{"formula": "Ga2TeSe", "sg": "P63mc, #186", "xc": "HLE16", "hole mass (harmonic mean over directions) [m_e]": 0.531}
{"formula": "FeNi5P", "sg": "P4/mmm, #123", "xc": "PBEsol", "lattice constant a [Å]": 3.550, "lattice constant c [Å]": 6.131}
{"formula": "SrScIn", "case": "(100) thin film, ~7 Å thick, indexed on the ordered crystal's axes", "xc": "r2SCAN", "theoretical band gap [eV]": 0.00}
{"formula": "PdNiCu4", "sg": "P4/mmm", "xc": "PBEsol", "theoretical band gap [eV]": 0.00}
{"formula": "Y2Rh3Cu", "sg": "R-3m, #166", "xc": "r2SCAN", "lattice constant a [Å]": 5.403, "lattice constant c [Å]": 12.25}
{"formula": "Rb2HgC4N4", "sg": "I41/amd, #141", "case": "neutral C_N, 44-atom cell, chemical potentials of the pure elements", "xc": "HSE06", "formation energy [eV]": 5.15}
{"formula": "NbMo3Se4Te4", "sg": "P3m1, #156", "case": "Cr_Mo (next to 6 Se), 1 in every 9 substituted", "xc": "vdW-DF-cx", "remark": "doubtful: a missing or small moment may come from starting with too little spin, or none", "net spin moment of the cell [μB]": 0.051}
{"formula": "WRhPt", "sg": "I4mm", "case": "(100) surface, 11.0 Å film", "xc": "PBEsol", "work function [eV]": 4.59}